Computed values

G0W0 from r2SCAN run on LuHBr2 [No. 194] finished: calculated difference between the direct and fundamental G0W0 band gaps without excitonic effects = 0.05 eV
G0W0 from r2SCAN run on Cs2(N3)Br [P4/mmm] finished: calculated difference between the direct and fundamental G0W0 band gaps without excitonic effects = 0.02 eV
G0W0 from r2SCAN run on CdInCl3 [No. 62] finished: calculated difference between the direct and fundamental G0W0 band gaps without excitonic effects = 0.21 eV
G0W0 from r2SCAN run on K4BeAs2 [R-3m] finished: calculated difference between the direct and fundamental G0W0 band gaps without excitonic effects = 0.02 eV